| Crystal | System | Method | Remark | Average adatom–adatom binding energy per atom of the cluster, isolated-adatom reference (positive = attractive) [eV] | Energy to remove one atom from the cluster as an isolated adatom [eV] | E<sub>b</sub>/n relative to isolated gas-phase atoms (positive = bound) [eV] |
|---|---|---|---|---|---|---|
| a 3-atom Mn cluster on bare WC(0001), ending in W | lowest form found, unreacted with the surface | RPBE | the same calculation in r2SCAN+rVV10 missed its lab check | 0.32 | 0.78 | 2.88 |